Simulation summary

GeSSe7Sn3 in P3m1 | r2SCAN+D3(BJ) | length of lattice vector a 3.749 Å | c lattice constant 24.68 Å
Hf3S5Te in P31m, sheet, 4 layers | mBEEF | me* 0.45 m₀
intermetallic SrAgBi in R-3m | DFT (PBEsol) | length of lattice vector a 5.019 Å | c lattice constant 24.04 Å | D_calc 7.684 g/cm3 | average distance from each atom to its closest neighbor 3.123 Å | separation of the closest pair of atoms 3.034 Å
TlSe-type InKS2(101), 12.6 Å thick | HSE06 hybrid DFT | VBM depth below vacuum 5.27 eV
intermetallic TaPt2, film with its surfaces parallel to the (001) planes, approximately 8 Å in thickness, {11-20}-oriented in the parent hexagonal frame, niobium in place of the outermost tantalum | DFT (PBEsol) | work function Φ 4.19 eV
intermetallic Nb2Pt3(001) in Immm, 14.2 Å thick | HSE06 hybrid DFT | N(E) within ~0.2 eV of EF 0.822 states/eV per atom
La2Cu3MnGe4 in P-4m2, neutral La vacancy, 30-atom cell, from the pure elements | WC (remark: doubtful: it includes the strain energy of another functional's geometry) | energy of formation 4.96 eV
MgCd6SeTe6 in R3m | HSE06 hybrid DFT | computed largest energy gap near the Fermi level 1.571 eV | computed energy gap between occupied and unoccupied states 1.571 eV
Ta2VO6 in P42/mnm, Li substituting for Ta, 1 in 8 | r2SCAN meta-GGA (remark: not the ground state) | substitutional energy 1.40 eV
brownmillerite Sr2In2O5 in Ima2, Hg substituting for In (6-fold site), 1 in 8 | HSE06 hybrid DFT (remark: doubtful) | computed largest energy gap near the Fermi level 0.972 eV
intermetallic Ta5Nb4Pd in P4/mmm | r2SCAN+SOC | formation energy -0.05 eV atom⁻¹
PtS2SnTe2 in P3m1, Br at the S position (Br_{S}) (site 1 of 2), substitution level 1/8 | DFT-LDA | N(E) within ~0.4 eV of EF 0.385 states/eV per atom